{"formula": "gaseous InH2Br", "case": "name: bromodihydridoindium", "xc": "B2GP-PLYP-D3(BJ)//ωB97X-D3(BJ)", "remark": "not checked against measurements", "vertical ionization energy [eV]": 10.15, "AIE [eV]": 9.69, "electron affinity (vertical) [eV]": 0.44, "AEA [eV]": 1.07, "vertical detachment energy (VDE) of the anion [eV]": 1.96}
{"formula": "gaseous InMeEt", "case": "name: ethyl(methyl)indium", "xc": "ωB97M-V//ωB97X-D3(BJ)", "remark": "not checked against measurements", "vertical ionization energy [eV]": 6.70, "AIE [eV]": 5.75, "electron affinity (vertical) [eV]": 0.79, "AEA [eV]": 1.25, "vertical detachment energy (VDE) of the anion [eV]": 1.47}
{"formula": "gaseous SnMe4", "case": "name: tetramethyltin", "xc": "B2GP-PLYP-D3(BJ)//ωB97X-D3(BJ)", "remark": "not checked against measurements", "vertical ionization energy [eV]": 9.57, "AIE [eV]": 8.56}
{"formula": "gaseous Al(iPr)", "case": "name: isopropylaluminium", "xc": "r²SCAN-D4//ωB97X-D3(BJ)", "remark": "this method's mean absolute error is over its lab check's limit", "vertical ionization energy [eV]": 7.16}
{"formula": "gaseous Ga(MeCp)Me", "case": "name: methyl(methylcyclopentadienyl)gallium", "xc": "B2GP-PLYP-D3(BJ)//ωB97X-D3(BJ)", "remark": "not checked against measurements", "vertical ionization energy [eV]": 6.62, "AIE [eV]": 5.22, "electron affinity (vertical) [eV]": 0.75, "adiabatic EA with rearrangement of the anion [eV]": 1.61, "VDE (rearranged anion) [eV]": 2.28}
{"formula": "gaseous Rh(allyl)2", "case": "name: bis(allyl)rhodium", "xc": "PBE0-D3(BJ)//ωB97X-D3(BJ)", "remark": "not checked against measurements", "vertical ionization energy [eV]": 7.33, "AIE [eV]": 6.31, "electron affinity (vertical) [eV]": 1.11, "AEA [eV]": 1.43, "vertical detachment energy (VDE) of the anion [eV]": 1.48}
{"formula": "gaseous TeS", "case": "name: tellurium monosulfide", "xc": "r²SCAN-D4//ωB97X-D3(BJ)", "remark": "not checked against measurements", "vertical ionization energy [eV]": 8.78, "AIE [eV]": 8.80, "electron affinity (vertical) [eV]": 1.72, "vertical detachment energy (VDE) of the anion [eV]": 1.92}
{"formula": "gaseous Sr(C5Me5)2", "case": "name: bis(pentamethylcyclopentadienyl)strontium", "xc": "PBE0-D3(BJ)//ωB97X-D3(BJ)", "remark": "not checked against measurements", "vertical ionization energy [eV]": 6.38, "AIE [eV]": 6.30, "electron affinity (vertical) [eV]": 0.19}
{"formula": "gaseous BH3", "case": "name: borane", "xc": "ωB97M-V//ωB97X-D3(BJ)", "vertical ionization energy [eV]": 13.18, "AIE [eV]": 11.87}
{"formula": "gaseous SiFCl", "case": "name: chlorofluorosilylene", "xc": "ωB97M-V//ωB97X-D3(BJ)", "vertical ionization energy [eV]": 10.53, "AIE [eV]": 10.12, "AEA [eV]": 0.66}
{"formula": "gaseous PdBr", "case": "name: palladium monobromide", "xc": "CCSD(T)//ωB97X-D3(BJ)", "remark": "not checked against measurements; includes a large, rough spin-orbit shift", "vertical ionization energy [eV]": 9.30, "AIE [eV]": 9.29}
{"formula": "gaseous TiEtCl2", "case": "name: dichloro(ethyl)titanium", "xc": "CCSD(T)//ωB97X-D3(BJ)", "remark": "not checked against measurements", "vertical ionization energy [eV]": 7.73, "AIE [eV]": 7.51, "electron affinity (vertical) [eV]": 0.78, "adiabatic EA with rearrangement of the anion [eV]": 1.33, "VDE (rearranged anion) [eV]": 1.83}
{"formula": "gaseous NHiPr", "case": "name: isopropylaminyl radical", "xc": "PBE0-D3(BJ)//ωB97X-D3(BJ)", "remark": "not checked against measurements", "vertical ionization energy [eV]": 9.87, "adiabatic ionization energy (rearranged cation) [eV]": 4.84, "electron affinity (vertical) [eV]": 0.43, "vertical detachment energy (VDE) of the anion [eV]": 0.63}
{"formula": "gaseous Rh(iPr-amd)(CO)2", "case": "name: dicarbonyl(N,N'-diisopropylacetamidinato)rhodium", "xc": "PBE0-D3(BJ)//ωB97X-D3(BJ)", "remark": "not checked against measurements", "vertical ionization energy [eV]": 7.28, "AIE [eV]": 6.95, "AEA [eV]": 0.42, "vertical detachment energy (VDE) of the anion [eV]": 1.39}
{"formula": "gaseous HfCl4(PH3)", "case": "name: tetrachloro(phosphine)hafnium", "xc": "B2GP-PLYP-D3(BJ)//ωB97X-D3(BJ)", "remark": "not checked against measurements", "vertical ionization energy [eV]": 10.44, "AIE [eV]": 9.68, "electron affinity (vertical) [eV]": 0.46, "AEA [eV]": 0.98, "vertical detachment energy (VDE) of the anion [eV]": 1.75}
{"formula": "gaseous B(O)H", "case": "name: hydridooxoboron", "xc": "PBE0-D3(BJ)//ωB97X-D3(BJ)", "remark": "not checked against measurements", "vertical ionization energy [eV]": 13.47, "AIE [eV]": 13.08}
{"formula": "gaseous Si(CH2Ph)Cl3", "case": "name: (benzyl)trichlorosilane", "xc": "B2GP-PLYP-D3(BJ)//ωB97X-D3(BJ)", "remark": "not checked against measurements", "vertical ionization energy [eV]": 8.96, "AIE [eV]": 8.68, "vertical detachment energy (VDE) of the anion [eV]": 2.61}
{"formula": "gaseous ZnH2", "case": "name: zinc dihydride", "xc": "r²SCAN-D4//ωB97X-D3(BJ)", "remark": "not checked against measurements", "vertical ionization energy [eV]": 10.68, "AIE [eV]": 10.46}
{"formula": "gaseous WS2", "case": "name: tungsten disulfide", "xc": "r²SCAN-D4//ωB97X-D3(BJ)", "remark": "not checked against measurements; a ground state's spin is unsure", "vertical ionization energy [eV]": 8.23, "AIE [eV]": 8.09, "electron affinity (vertical) [eV]": 2.14, "AEA [eV]": 2.41}
{"formula": "gaseous Ga(allyl)3", "case": "name: tris(allyl)gallium", "xc": "r²SCAN-D4//ωB97X-D3(BJ)", "remark": "not checked against measurements", "vertical ionization energy [eV]": 7.63, "AIE [eV]": 7.17, "AEA [eV]": 0.72, "vertical detachment energy (VDE) of the anion [eV]": 1.51}
{"formula": "gaseous CH3CHF", "case": "name: 1-fluoroethyl radical", "xc": "r²SCAN-D4//ωB97X-D3(BJ)", "remark": "not checked against measurements", "vertical ionization energy [eV]": 8.61, "vertical detachment energy (VDE) of the anion [eV]": 0.64}
{"formula": "gaseous LaCl2(SMe)", "case": "name: dichloro(methanethiolato)lanthanum", "xc": "CCSD(T)//ωB97X-D3(BJ)", "remark": "not checked against measurements", "vertical ionization energy [eV]": 9.27, "adiabatic ionization energy (rearranged cation) [eV]": 8.35, "electron affinity (vertical) [eV]": 1.24, "AEA [eV]": 1.37, "vertical detachment energy (VDE) of the anion [eV]": 1.43}
{"formula": "gaseous Mo(CO)(PF3)", "case": "name: carbonyl(trifluorophosphine)molybdenum", "xc": "PBE0-D3(BJ)//ωB97X-D3(BJ)", "remark": "not checked against measurements; a ground state's spin is unsure", "vertical ionization energy [eV]": 7.58, "AIE [eV]": 6.94, "electron affinity (vertical) [eV]": 1.16, "AEA [eV]": 1.51}
{"formula": "gaseous Pt(acac)2", "case": "name: bis(acetylacetonato)platinum", "xc": "PBE0-D3(BJ)//ωB97X-D3(BJ)", "remark": "not checked against measurements", "vertical ionization energy [eV]": 7.35, "AIE [eV]": 7.15, "AEA [eV]": 0.16, "vertical detachment energy (VDE) of the anion [eV]": 0.39}